Crystal  System  Functional  Remark  Ni 2p3/2 chemical shift referenced to the substrate's own Ni 2p3/2 line [eV]
clean NiSi(010) slab (Miller indices referred to the Pnma cell with b shortest)  surface Ni atom (bonded to 4 Si, and to Mg of the adsorbate; level with the adsorbate-free surface's top heavy atom) beside intact adsorbed MgCp2, 0.89 nm⁻² coverage  PBEsol ΔSCF on r2SCAN+rVV10 geometries  its lab check passed, but had no case like this; the thin slab distorts; the surface is metastable, as it has a lower form; partly dissociated, with a bond stretched by over 18%; at best metastable, as a reacted form is lower  -0.66